Computed values

DFT-r2SCAN predicts that triclinic C₄H₈N₁₀O₈ in P1̄, No. 2 (+1.5% biaxial strain in the (001) plane) (remark: doubtful) has an average electron effective mass of 5.19 m_e.

BLYP predicts that orthorhombic Cu₂ZnSnS₄ in Pmn2₁, No. 31 has an average electron effective mass of 0.10 m_e.